Simulation summary

Formula	System	Theory	Remark	Result
conversion of the ring species cyclo[C(CH2CH3)CH(O)CHCHCH]* to cyclo[C(CHCH3)CH(O)CHCHCH]* with release of H* onto Rh(100)	-	rev-vdW-DF2	not checked against measurements	energy of reaction with all species adsorbed separately -0.13 eV
reaction AlH* → Al* + H* on Al-terminated D023-ZrAl3(110)	-	rev-vdW-DF2	this method puts whole depositions too far uphill	energy of reaction with all species adsorbed separately -0.21 eV
H2O* → OH* + H* step on an Ru(0001) slab with 1.9 chd per nm² already adsorbed	1.59 nm² cell, chd: 1,3-cyclohexadiene	RPBE//rev-vdW-DF2	not checked against measurements	energy of reaction with all species adsorbed separately -0.50 eV
the reaction Al(N(CH3)2)2Cl* → Al(N(CH3)2)Cl* + N(CH3)2* on Al/Ru-terminated RuAl(110)	-	optB88-vdW//rev-vdW-DF2	this method puts whole depositions too far uphill	energy of reaction with all species adsorbed separately 0.45 eV
reaction CoCp(CO)2* → Co(cyclo[CCHCHCHCH])(CO)2* + H* on Co/Si-terminated CoSi2(110)	-	optB88-vdW//rev-vdW-DF2	this method puts whole depositions too far uphill	energy of reaction with all species adsorbed separately -0.44 eV
N2H4* → NH2NH* + H* on Ir(111) precovered with 1.9 hfac nm⁻²	1.61 nm² cell, hfac: hexafluoroacetylacetonate	r²SCAN+rVV10//rev-vdW-DF2	not checked against measurements	energy of reaction with all species adsorbed separately 0.17 eV
reaction Al(dmap)(CH3)* → Al(dmap)* + CH3* on Al/Cu-terminated θ-CuAl2(101)	dmap: 1-dimethylamino-2-propoxide	optB88-vdW//rev-vdW-DF2	this method puts whole depositions too far uphill	energy of reaction with all species adsorbed separately 0.29 eV
α-cristobalite SiO2(101) with a single-silanol surface concentration of 4.9 × 10¹⁴ cm⁻²	reaction O-H* + In(NMe2)3 → O-In(NMe2)2* + HNMe2 (first ligand exchange), 1.63 nm² supercell	RPBE//r²SCAN+rVV10	not checked against measurements; other bonds change too	net energy change from isolated reactants to isolated products -1.44 eV; ΔE (separated reactants → adsorbed products, before desorption) -1.58 eV; desorption energy of the gaseous byproduct 0.14 eV
Si0.5Ge0.5(100)-(2×1) slab with every dimer atom bonded to a single F	etch step (*Ge)(*Si)(*SiF)GeF + F(g) → (*Ge)(*Si)GeF2 + *SiF• (F• breaking the Ge-Si dimer bond, from the Ge side), at a site where one Ge atom starts bonded to F at 1.74, Si at 2.40, Si at 2.47, Ge at 2.44 Å, 1.22 nm² cell	rev-vdW-DF2//r²SCAN+rVV10	not checked against measurements; one random arrangement of the alloy	energy change from the separated reactants to the product -3.38 eV
Si(100)-2×1 with both atoms of every dimer capped by a single H	reaction Si-H* + FeCp2 → Si-Fe(C5H5)* + CpH (ligand exchange on a hydrogen-ended surface), 1.18 nm² surface cell	RPBE//r²SCAN+rVV10	not checked against measurements; its electronic state is in doubt	E(separated products) − E(separated reactants) 1.87 eV; desorption energy E_des (gaseous product) -0.94 eV
H-covered Ge(001)-2×1	reaction SiH3(g) + H* → SiH4(g) (abstraction by a radical) at a surface Ge atom, 2.56 nm² cell	HSE06-D3(BJ)//r²SCAN+rVV10 with a ωB97M-V cluster correction	not checked against measurements	E(separated products) − E(separated reactants) -0.95 eV; reaction energy ΔE, separated reactants → adsorbed products (before desorption) -1.26 eV; desorption energy E_des (gaseous product) 0.31 eV
the reaction SiH2I2* → SiH2I* + I* on Si-terminated Mo3Si(110) precovered with 7.4 Br per nm²	1.35 nm² cell	r²SCAN+rVV10//rev-vdW-DF2	not checked against measurements; the layer rearranges into a higher form than its reference, and a lower one may exist	energy of reaction with all species adsorbed separately 0.99 eV
reaction HfH(cyclo[CCHCHCHCH])Cp(NH)* → Hf(cyclo[CCHCHCHCH])Cp(NH)* + H* on Hf/N-terminated HfN(100)	-	RPBE//rev-vdW-DF2	this method puts whole depositions too far uphill	energy of reaction with all species adsorbed separately 0.55 eV
CH3CH(CH3)NC(CH2)NC(CH3)CH3* → CH3CH(CH3)NC(CH2)NC(CH2)CH3* + H*, Al/Cu-terminated η2-CuAl(001), axes b < c < a	-	rev-vdW-DF2	not checked against measurements	energy of reaction with all species adsorbed separately -0.29 eV
the reaction SiH(CH3)3* → SiH(CH3)2* + CH3* on Pt(111)	-	optB88-vdW//rev-vdW-DF2	not checked against measurements	energy of reaction with all species adsorbed separately -0.97 eV
reaction Al(Me-amd)(C2H5)2* → Al(Me-amd)(C2H5)* + C2H5* on Al-terminated NiAl(100)	Me-amd: N,N'-dimethylacetamidinate	optB88-vdW//rev-vdW-DF2	this method puts whole depositions too far uphill; a bond is so stretched that an adsorbate may be little more than its pieces	energy of reaction with all species adsorbed separately -0.64 eV
SiClI3* → SiClI2* + I* on the Si-terminated Mo5Si3(110) surface	-	RPBE//rev-vdW-DF2	not checked against measurements	energy of reaction with all species adsorbed separately -0.34 eV
clean InN(000-1)-2×2 with In adatoms	reaction H2O(g) → OH* + H* (dissociative adsorption; OH goes to the In adatom and H to the N rest atom) at an adatom and the nearest rest atom (bare In and bare N), 1.30 nm² cell	r²SCAN+rVV10	not checked against measurements	energy change on going from the separated reactants to the product -2.72 eV